Simulation summary

| Compound | Symmetry | System | Theory | Remark | Result | measured |
|---|---|---|---|---|---|---|
| (401) symmetric tilt boundary about the [010] axis in rutile-phase SnO2 | - | - | r2SCAN meta-GGA | not checked against measurements | work of cleaving the perfect crystal on the boundary's planes 3.37 J/m² | - |
| methyl-terminated amorphous SiO2 with residual OH (2.8 Si-CH3 and 1.4 OH per nm²), a model of SiOCH | - | RuO4 adsorbed, supercell area of 1.45 nm² | transition-state theory on optB88-vdW//r2SCAN+rVV10 | not checked against measurements; a lower, reacted state exists; one patch of a glass that a learned potential made; the slab may have a lower form | Arrhenius activation energy of molecular desorption (250 °C) 0.58 eV; log10 of the rate constant of molecular desorption in s⁻¹ (150 °C) 8.5; log10 of the rate constant of molecular desorption in s⁻¹ (250 °C) 9.8; log10 of the rate constant of molecular desorption in s⁻¹ (350 °C) 10.7; log10 of the rate constant of molecular desorption in s⁻¹ (450 °C) 11.3 | - |
| a-InGaZnO4 at a low density of 5.24 g/cm³ | - | O atom (bonded to 1 In, 1 Ga and 1 Zn; 3.63 Å from the defect) at interstitial H (charge -1; as a hydroxyl; nearest metals Ga at 2.5 Å, Zn at 2.5 Å, In at 2.7 Å, Zn at 3.0 Å and In at 3.1 Å) | LAK on r2SCAN geometries | such values missed their lab check; a learned potential made the glass; it may ionize in a larger cell; metals trap two of the electrons, and in HSE06 such forms are almost never as stable as charge +1; includes a lasting rearrangement of the glass | quadrupole coupling C_Q of ¹⁷O 4.30 MHz | - |
| Ta | Im-3m | Re on Ta's site | RPBE | the same calculation in PBEsol missed its lab check | relaxation volume -4.5 Å³; slope of the formation energy with tensile biaxial strain in the (110) plane 52 meV/%; slope of the formation energy with tensile strain under uniaxial stress along [100] 13 meV/% | - |
| the gas-phase reaction Sb(iBu)3 → SbH(iBu)2 + Me2C=CH2 | - | - | CCSD(T)//PBE0-D3(BJ) | not checked against measurements | reaction enthalpy at 298 K 93.3 kJ/mol | - |
| reaction CCCCC* → CCC* + C2* on Si-terminated PtSi(011) (axes b < a < c) | - | - | harmonic transition-state theory on rev-vdW-DF2 | this method missed its lab check on barriers; the surface itself rearranges; a much lower path may exist | log10 of the backward rate constant in s⁻¹ (300 °C, per site at unit coverages) 2.2 | - |
| reaction Hf(N(CH3)2)N* + H* → HfN* + HN(CH3)2* on Hf/N-terminated HfN(100) | - | - | rev-vdW-DF2 | this method puts whole depositions too far uphill; the program warned about an electronic state | reaction energy (each species adsorbed separately) 1.07 eV | - |
| CH2(ads) on Ru(10-11) | - | - | r2SCAN+rVV10//rev-vdW-DF2 | the same calculation in rev-vdW-DF2 missed its lab check | formation energy (against CH4(g) and H2(g)) 0.15 eV | - |
| amorphous HfO2 surface at a coverage of 6.7 OH per nm² | - | surface O atom (bonded to Hf, and to Si of the adsorbate; accepting an H bond from O; 1.1 Å below the adsorbate-free surface's top heavy atom) beside reacted SiCl4 (split into Cl3Si (on O) and Cl (on Hf)), 0.84 nm⁻² coverage | r2SCAN+rVV10 | one small patch, and a learned potential made the glass; other products may be lower | bond length O-Hf 2.12 Å; bond length O-Si (to the adsorbate) 1.59 Å; hydrogen-bond length from H to its acceptor (accepted from O) 1.67 Å | - |
| gas-phase dissociative ionization e⁻ + InMe2Cl → InMe2⁺ + Cl + 2 e⁻ | - | - | r2SCAN-D4//ωB97X-D3(BJ) | not checked against measurements | thermochemical threshold energy at 0 K 10.19 eV | - |
| Mo (molybdenum) | Im-3m, no. 229 | Se substituting for Mo at the (112) coherent twin boundary | RPBE on r2SCAN geometries | not checked against measurements | segregation energy (on the site nearest the fault plane, negative if bound) -0.233 eV; segregation energy (on the lowest site near the fault, negative if bound) -0.438 eV | - |
| one Mn atom on free-standing graphene with a divacancy whose 4 rim atoms are replaced by N and O in turn | - | at the transition state for passing through | r2SCAN+rVV10 | the spin state depends on the k-mesh | Hirshfeld moment of Mn 4.43 μB; net spin moment 5 μB | - |
| diamond-cubic germanium | Fd-3m, no. 227 | Fe_Ge center, spin magnetic moments of 5 and 4 μB in charge states -1 and -2, respectively | r2SCAN meta-GGA | one charge would lose its carrier to a band; this method missed its lab check | transition level above valence band (-1/-2) 0.50 eV; transition level below conduction band (-1/-2) -0.05 eV | Ge (Fd-3m): defect level above the valence band 0.34 eV (for Fe, double acceptor, first ionization), defect level below the conduction band 0.27 eV (for Fe, second acceptor level of double acceptor) |
| In-Ga-Zn oxide (amorphous, 2:3:1 metal atomic ratio) | - | O vacancy (charge +1; the missing O was bonded to 2 In and 1 Ga; nearest metals Ga at 1.8 Å, In at 2.5 Å, In at 2.5 Å, Zn at 2.9 Å and Ga at 3.0 Å) | LAK on r2SCAN geometries | not checked against measurements; a learned potential made the glass; it may ionize in a larger cell; this form is never the stable one in HSE06 | standard deviation of the whole ESR pattern from In, Ga and H hyperfine splittings 119.3 mT; standard deviation of the whole ESR pattern from In, Ga and H hyperfine splittings (without the nucleus that adds most) 45.2 mT; participation ratio of the spin (as a share of a cell of about 170 atoms) 0.035 | - |
| hydrolytic cleavage of the boron–nitrogen bond of the SiBN model compound B(OH)2-NHSiH3 by H2O in an aqueous medium | - | associative route in pure H₂O, 3 explicit waters in addition to the reactants | ωB97M-V/SMD//B3LYP-D4 | this method missed its lab check; in ωB97M-V/SMD it lies below a neighboring minimum, so is no barrier from that side | Gibbs energy of the first transition state relative to the separated reactants (B-O forms, 25 °C) 65.6 kJ/mol | - |
| interstitial O near the interface of amorphous HfO2 on amorphous In3GaZn2O8 | - | 1.8 Å into the amorphous In3GaZn2O8 from interface 1, bonded to 1 Hf + 1 O at charge +2, bonded to 1 Hf + 2 Zn at charge -2 | HISS | one site in one model; shallow levels aren't counted; its depth differs with its charge | stable charge with the Fermi level at the VBM of amorphous In3GaZn2O8 2 e; stable charge with the Fermi level at the CBM of amorphous In3GaZn2O8 -2 e | - |
| substitutional defect Te_Se in an unsupported InSe sheet one monolayer thick | - | - | dielectric-dependent range-separated hybrid r2SCAN | the defect holds the carrier little better than the perfect sheet does; such values missed their lab check | transition level above valence band (+1/0) 0.20 eV; transition level below conduction band (+1/0) 2.98 eV; transition level relative to the vacuum level (+1/0) -6.75 eV | - |
| CoSi2 | Fm-3m | randomly placed Si atoms on Co sites, 12.1 per 100 lattice sites, or 36% of the Co sites | DFT (PBEsol) | a cell changed shape, which a film might not allow | root-mean-square displacement of the atoms from their lattice sites 0.22 Å; largest principal strain against the perfect crystal at equal volume (in any cell, uncertain by up to 2 points) 5.3 % | - |
| bare W(110) surface | - | reaction [C5H4N]* + Mo(CO)6 → [C5H4N]Mo(CO)5* + CO at a full inhibitor layer of pyridine (bound by pyridine → C5H4N* + ½ H2; 4.7 per nm²), supercell area of 1.48 nm² | rev-vdW-DF2//r2SCAN+rVV10 | not checked against measurements | reaction energy (from the separated reactants to the adsorbed products) 1.83 eV; reaction energy (from the separated reactants to the separated products) 1.94 eV | - |
| the gas-phase dissociative electron attachment e⁻ + FeCp(CO)2 → Fe(CO)2⁻ + Cp | - | - | ωB97M-V//ωB97X-D3(BJ) | not checked against measurements; the double hybrid and the other functionals disagree; a ground state's spin is unsure; spin-contaminated | thermochemical threshold energy at 0 K 2.96 eV | - |
| In-Ga-Zn oxide (amorphous, 5:1:6 metal atomic ratio) | - | O atom (bonded to 3 In and 1 Zn at 2.02 to 2.23 Å), non-defective cell, melt-quench realization 1 | r2SCAN with semicore states | such values missed their lab check; a learned potential made the glass | quadrupole coupling C_Q of ¹⁷O 2.12 MHz | - |
| Pt5TlAs | P4/mmm | r2SCAN structure | r2SCAN + SOC | - | ballistic conductance per area (across the (001) plane) 0.219 ×10¹⁵ S/m²; ballistic conductance per area (across the (100) plane) 0.154 ×10¹⁵ S/m²; ballistic conductance per area (across the (110) plane) 0.163 ×10¹⁵ S/m²; ballistic conductance per area (across the (101) plane) 0.177 ×10¹⁵ S/m²; ballistic conductance per area (across the (111) plane) 0.172 ×10¹⁵ S/m² | - |
| model 3 of the polar SiO2/4H-SiC interfaces | - | C atom (bonded to 4 Si at 1.82 to 1.87 Å; 2.6 Å from the defect's centre; 1.5 Å into the 4H-SiC from the interface at the Si face (0001) of 4H-SiC) at a C dangling bond (backed by three Si, a C adatom on the hollow site) (charge 0; spin moment 1 μB; 0.4 Å into the amorphous SiO2 from the interface at the Si face (0001) of 4H-SiC) in a stack | HSE06 ΔSCF | atoms' shifts narrowly missed their lab check; one small model of the interface; the mean of any spin-split line | core-level C 1s binding-energy shift (relative to the mean line inside the 4H-SiC without the defect) -0.54 eV | - |
| gas-phase reaction SiHCl3 → SiCl2 + HCl | - | - | optB88-vdW//PBE0-D3(BJ) | not checked against measurements | reaction enthalpy at 298 K 210.1 kJ/mol | - |
| bare Cu(100) surface | - | HfCl4 adsorbed on a full inhibitor layer of aniline (bound by aniline → C6H6N* + ½ H2; 3.9 per nm²), supercell area of 1.01 nm² | optB88-vdW//r2SCAN+rVV10 | not checked against measurements | molecular adsorption energy (negative if bound) -0.74 eV | - |
| β-Si3N4 | P63/m | O on N's site, on the N site with 3 Si neighbours at a mean 1.74 Å, net spin 1 μB at charge -2 and 0 μB at charge -3, in a metastable form at charge -3 | DD-r2SCAN | it has rearranged away from the named sites; one charge is never the lowest (negative U); such values missed their lab check | vertical photoionization energy (electron release from charge -3) 2.45 eV; vertical emission energy if radiative (hole capture at charge -3) 4.50 eV; vertical photoionization energy (hole release from charge -2) 6.92 eV | - |
| organosilicate glass (SiCOH) with two methyl groups to three Si (modelled as Si27C18O45H54) | - | reaction Si-O + HBr → Si-Br + H-O of one molecule with one Si-O bond, at one 1.63 Å bond picked for a low transition state, with the attacked Si bonded to 3 O and 1 C, and the leaving O to 2 Si at an angle of 140° to the bond, before the molecule comes | r2SCAN+rVV10 | the glass is a bond-switching model | Bader charge of the attacked Si 3.15 e; Bader charge of the leaving O -1.65 e | - |
| CH2C(CH2)N(ads) on NiSi2(111) with Si termination | - | - | RPBE//rev-vdW-DF2 | the same calculation in rev-vdW-DF2 missed its lab check | formation energy (against CH4(g), NH3(g) and H2(g)) 4.04 eV | - |
| the gas-phase ion-pair formation e⁻ + GaMe2(OMe) → GaMe2⁺ + OCH3⁻ + e⁻ | - | - | PBE0-D3(BJ)//ωB97X-D3(BJ) | not checked against measurements | thermochemical threshold energy at 0 K 8.39 eV | - |
| Y-doped layered hexagonal AlN (16.7% of cation sites, layers held flat) | - | lattice-matched in plane to wurtzite (0001), biaxially strained by -2%, one SQS supercell (Al40Y8N48) | r2SCAN+rVV10 | - | volume per cation site 21.23 Å³; c/a ratio 1.555; mean in-plane stress (positive if tensile) -32.7 GPa | - |
| the gas-phase ion-pair formation e⁻ + ZrCl2Br2 → ZrClBr2⁺ + Cl⁻ + e⁻ | - | - | CCSD(T)//ωB97X-D3(BJ) | not checked against measurements | thermochemical threshold energy at 0 K 9.11 eV | - |
| aqueous cleavage of the Si-N bond of Si(NHSiH3)2F-NHSiH3 (a cluster model of silicon nitride) by H2O2 (keeping its O-O bond) | - | associative attack at 1 molar etchant, with 3 more water molecules included explicitly | r2SCAN-D4/SMD//B3LYP-D4 | this method missed its lab check | Gibbs energy of the reactant complex relative to the separated reactants (25 °C) 25.9 kJ/mol; Gibbs energy of the first intermediate relative to the separated reactants (adduct, 25 °C) 51.7 kJ/mol; Gibbs energy of the second intermediate relative to the separated reactants (adduct, 25 °C) 21.1 kJ/mol; Gibbs energy of the third intermediate relative to the separated reactants (adduct, 25 °C) 19.9 kJ/mol; Gibbs energy of the third transition state relative to the separated reactants (Si-N breaks, 25 °C) 34.8 kJ/mol; Gibbs energy of the product complex relative to the separated reactants (25 °C) -9.6 kJ/mol | - |